Computed values

RuCp2 adsorbed on Ru(0001) precovered with 7.5 CO per nm², 1.59 nm² cell / rev-vdW-DF2 / net Bader charge on the adsorbate 0.35 e / work function change on adsorption -1.26 eV / highest harmonic wavenumber of the adsorbate 3172 cm-1
CH3CH2O on Ir(111) with 2.9 preadsorbed PF3 per nm², 1.03 nm² cell / rev-vdW-DF2 / net Bader charge on the adsorbate -0.36 e / work function change on adsorption -0.53 eV / highest harmonic wavenumber of the adsorbate 3021 cm-1
SiBrCH3/Mo(110) / rev-vdW-DF2 (remark: some starts fell apart, so it may be short-lived) / net Bader charge on the adsorbate -0.42 e / work function change on adsorption (one adsorbate per 1.12 nm²) 0.07 eV / highest harmonic wavenumber of the adsorbate 3027 cm-1